{"formula": "gas-phase dissociative electron attachment e⁻ + GaMe2(NH2) → GaMe(NH2)⁻ + CH3", "xc": "r2SCAN-D4//ωB97X-D3(BJ)", "remark": "not checked against measurements", "minimum energy thermochemically required for the reaction at 0 K [eV]": 1.95}
{"formula": "monoclinic hafnium oxide", "case": "(N_O + N_O) complex, charge +3, spin 1/2, on the O site with 3 Hf at a mean 2.08 Å and the O site with 3 Hf at a mean 2.08 Å, about C1 symmetry, nucleus: N with 1 N at 1.18 Å and 3 Hf at 2.33 to 2.84 Å, part of the defect and with the most spin, mean of 2 alike", "xc": "r2SCAN on HSE06 geometries", "e²Qq/h (¹⁴N) [MHz]": 3.89, "net spin within the atom's Voronoi cell [electrons]": 0.388}
{"formula": "gas-phase dissociation Ir(hfac)(C2H4)2⁺ → Ir(C2H4)2⁺ + hfac", "case": "hfac: hexafluoroacetylacetonato", "xc": "ωB97M-V//ωB97X-D3(BJ)", "remark": "not checked against measurements; a ground state's spin is unsure", "energy of dissociation at 0 K [eV]": 3.94}
{"formula": "OH-terminated amorphous Al2O3 (7.2 OH nm⁻²)", "case": "N atom (in C12H31N4W; bonded to H, 2 C and W; donating an H bond to O) of reacted W(NtBu)2(NMe2)2 (turned into C12H31N4W (with H from the slab, on O)), coverage 0.45 per nm²", "xc": "r2SCAN ΔSCF on r2SCAN+rVV10 geometries", "remark": "not checked against measurements; one small patch, and a learned potential made the glass; the surface is metastable, as it has a lower form; other products may be lower", "core-level N 1s binding-energy shift (relative to N bonded to 2 C and W in gaseous W(NtBu)2(NMe2)2) [eV]": 1.84, "initial-state part of the N 1s shift (relative to N bonded to 2 C and W in gaseous W(NtBu)2(NMe2)2) [eV]": 2.07, "final-state (screening) part of the N 1s shift (relative to N bonded to 2 C and W in gaseous W(NtBu)2(NMe2)2) [eV]": -0.23}
{"formula": "a free-standing (101) film of 5 cation layers cut from tetragonal (P42/nmc) Hf0.5Zr0.5O2", "case": "indexed on a 3.6 × 3.6 × 5.2 Å cell, Hf and Zr in alternate planes, with 4 × (O replaced by NH) on each face per 45 Å² cell", "xc": "PBEsol on r2SCAN+rVV10 geometries", "remark": "not checked against measurements; sensitive to the arrangement of H", "absolute value of the vacuum-level discontinuity across the film [eV]": 0.02}
{"formula": "CH2CHCH2 on the Si-terminated (111) surface of CoSi2", "xc": "RPBE//rev-vdW-DF2", "remark": "the same calculation in rev-vdW-DF2 missed its lab check", "formation energy ΔEf with respect to gaseous CH4 and H2 [eV]": 3.50}
{"formula": "MnP-type NiSi", "sg": "Pnma", "case": "P migration by the vacancy mechanism, path: the lowest for long-range travel, on Si's site, paired with a vacancy of Si", "xc": "GGA-PBEsol", "remark": "a rival form or path lies close; not checked against measurements", "migration barrier at a hydrostatic volumetric strain of -1.5% [eV]": 1.688, "migration barrier at a hydrostatic volumetric strain of +1.5% [eV]": 1.507, "migration energy at -2% biaxial strain in the (001) plane [eV]": 1.724, "migration energy at +2% biaxial strain in the (001) plane [eV]": 1.415, "migration barrier Em, uniaxially stressed along [100] to -1% strain [eV]": 1.651, "migration barrier Em, uniaxially stressed along [100] to +1% strain [eV]": 1.538}
{"formula": "free pair of neutral neon and antimony atoms", "case": "lowest electronic state found", "xc": "scalar-relativistic r2SCAN", "HOMO level at 1.8 Å separation [eV]": -4.02, "HOMO level at 2 Å separation [eV]": -4.09, "HOMO level at 2.2 Å separation [eV]": -4.60, "HOMO level at 2.4 Å separation [eV]": -5.02, "HOMO level at 2.6 Å separation [eV]": -5.31, "HOMO level at 2.8 Å separation [eV]": -5.51}
{"formula": "gas-phase dissociative ionization e⁻ + BMeBr2 → BMeBr⁺ + Br + 2 e⁻", "xc": "PBE0-D3(BJ)//ωB97X-D3(BJ)", "remark": "not checked against measurements", "minimum energy thermochemically required for the reaction at 0 K [eV]": 11.04}
{"formula": "free pair of neutral hydrogen and mercury atoms", "case": "lowest electronic state found, relative to the separate atoms", "xc": "scalar-relativistic PBE0", "remark": "not checked against measurements", "two-body interaction energy at 0.7 Å separation [eV]": 45.22, "two-body interaction energy at 0.8 Å separation [eV]": 26.84, "two-body interaction energy at 0.9 Å separation [eV]": 16.03, "two-body interaction energy at 1 Å separation [eV]": 9.458, "two-body interaction energy at 1.1 Å separation [eV]": 5.387, "two-body interaction energy at 1.2 Å separation [eV]": 2.860}
{"formula": "free pair of neutral iron and platinum atoms", "case": "lowest electronic state found, head-on collision, by centre-of-mass energy", "xc": "scalar-relativistic MP2", "remark": "not checked against measurements; lacks spin-orbit coupling, which matters here; less sure, as one determinant describes the pair poorly", "distance of closest approach at 1 eV [Å]": 1.745, "distance of closest approach at 3 eV [Å]": 1.674, "distance of closest approach at 10 eV [Å]": 1.505}
{"formula": "Nb adatom on free-standing N-doped monovacancy graphene, with the 3 atoms around the C vacancy replaced by N", "xc": "r2SCAN+rVV10", "remark": "this method missed its lab check", "binding energy at the most stable site, relative to the free atom (positive = bound) [eV]": 5.96, "formation energy at the most stable site, referenced to bulk Nb [eV]": 0.81, "energy of the lowest-energy site referenced to the adatom on the pristine sheet [eV]": -4.71}
{"formula": "amorphous InGaZnO4 cooled from the melt at 3 K/ps", "case": "Ga atom (neighbours O at 1.84, 1.85, 1.89 and 2.03 Å; nearest metal Ga at 2.73 Å; 1.61 Å from the defect) at an O vacancy (charge +1; the missing O was bonded to 1 In, 1 Ga and 1 Zn; nearest metals Ga at 1.6 Å, Zn at 1.8 Å, In at 2.0 Å, Zn at 3.4 Å and In at 3.4 Å)", "xc": "HSE06 on r2SCAN geometries", "remark": "not checked against measurements; a learned potential made the glass; this method's Ga and In couplings were 30 to 70% too small in two measured radicals; the isotropic part lacks core polarization; this form is never the stable one in HSE06", "isotropic ⁶⁹Ga hyperfine interaction A_iso [MHz]": 606, "⁶⁹Ga principal hyperfine coupling (smallest in magnitude) [MHz]": 584, "principal value of A(⁶⁹Ga) with the second-largest magnitude [MHz]": 585, "⁶⁹Ga hyperfine coupling Azz (largest-magnitude principal value) [MHz]": 650}
{"formula": "dissociation of adsorbed cyclo[CCHCH(O)CHCHCH] into cyclo[CCCH(O)CHCHCH]* and H* on Ru(10-15)", "xc": "RPBE//rev-vdW-DF2", "remark": "not checked against measurements", "reaction energy relative to isolated adsorbed species, without coadsorbate interactions [eV]": -0.36}
{"formula": "gaseous triethylamine (NEt3)", "case": "N atom (bonded to 3 C), isolated molecule", "xc": "PBEsol ΔSCF on r2SCAN+rVV10 geometries", "N 1s binding energy (referenced to the vacuum level, calibrated to one measured line) [eV]": 404.34, "N 1s binding energy shift relative to N bonded to 3 H in gas-phase NH3 [eV]": -1.18}
{"formula": "Nb(110) with its terrace covered by 7.3 F per nm²", "case": "etch step *NbO + *F → NbOF(g) (the Nb is an adatom, and takes F from the terrace), 1.23 nm² cell", "xc": "RPBE//r2SCAN+rVV10", "remark": "not checked against measurements", "transition-state energy relative to the adsorbed products [eV]": 0.41}
{"formula": "OH-terminated amorphous SiO2 (4.1 OH nm⁻²)", "case": "surface Si atom (bonded to H and 3 O; 3.5 Å below the adsorbate-free surface's top heavy atom) beside reacted BH3 (split into BH2 (on O) and H (on Si)), coverage 0.69 per nm²", "xc": "r2SCAN ΔSCF on r2SCAN+rVV10 geometries", "remark": "its lab check passed, but had no case like this; one small patch, and a learned potential made the glass; the surface is metastable, as it has a lower form; other products may be lower", "BE(Si 2p3/2) relative to E_vac of the surface prior to adsorption (single-line experimental calibration) [eV]": 108.38, "ΔBE(Si 2p3/2) vs. the substrate peak [eV]": -0.48, "Si 2p3/2 XPS shift due to initial-state effects, measured from the substrate's own peak [eV]": -0.39, "final-state (screening) contribution to the Si 2p3/2 binding energy shift from the substrate line [eV]": -0.09}
{"formula": "bare TiN(100) slab", "case": "reaction Mo(C6H6)2 → C12H11Mo* + H* (by C-H scission, on the surface's metal atoms) at a full inhibitor layer of aniline (bound by aniline → C6H6N* + ½ H2; 4.5 per nm²), less one molecule per cell,, 1.78 nm² cell, gas at 10 Pa", "xc": "transition-state theory on r2SCAN+rVV10", "remark": "not checked against measurements; other bonds change too; with estimated vibrations", "Arrhenius parameter Ea for the rate constant from the adsorbed state at 250 °C [eV]": 1.02, "log10 of the pre-exponential factor for the reaction from the adsorbed state in s⁻¹ at 250 °C": 12.7, "decadic logarithm of the rate coefficient in s⁻¹ for reaction out of the adsorbed state at 250 °C": 2.9}
{"formula": "the reaction SiClF* → SiF* + Cl* on Si-terminated hexagonal MoSi2(10-11)", "xc": "RPBE//rev-vdW-DF2", "remark": "not checked against measurements", "reaction energy relative to isolated adsorbed species, without coadsorbate interactions [eV]": -0.20}
{"formula": "a-InGaZnO (In:Ga:Zn = 1:1:2)", "case": "O atom (bonded to 2 In, 1 Ga and 1 Zn at 1.84 to 2.35 Å), defect-free, quenched sample 3", "xc": "HSE06 on r2SCAN geometries", "remark": "such values missed their lab check; a learned potential made the glass", "oxygen-17 quadrupolar coupling C_Q [MHz]": -2.95}
{"formula": "loss of one H atom from adsorbed CNH to the Mo(111) surface, leaving CN* and H*", "xc": "optB88-vdW//rev-vdW-DF2", "remark": "the same calculation in rev-vdW-DF2 missed its lab check", "barrier height from the adsorbed reactant to the transition state [eV]": 0.94}
{"formula": "formation of Mo(HF)(NH)* from Mo(NH2)F* on the Mo/N-terminated (001) surface of β-Mo2N", "xc": "r2SCAN+rVV10//rev-vdW-DF2", "remark": "this method puts whole depositions too far uphill", "reaction energy relative to isolated adsorbed species, without coadsorbate interactions [eV]": 2.21}
{"formula": "Nb on W's site in amorphous W2N", "case": "mean over sites", "xc": "PBEsol on r2SCAN geometries", "remark": "not checked against measurements; a learned potential made the glass; sites were chosen for an easy hop of the host's atom", "binding energy to a neighboring W vacancy (positive = attractive) [eV]": 0.14}
{"formula": "bare Cu(111) surface", "case": "reaction BuNH2 → C4H10N* + H* (by N-H scission; BuNH2 = butylamine), 0.88 nm² cell", "xc": "RPBE//r2SCAN+rVV10", "remark": "not checked against measurements", "E(adsorbed products) − E(separated reactants), with the surface annealed [eV]": 0.85}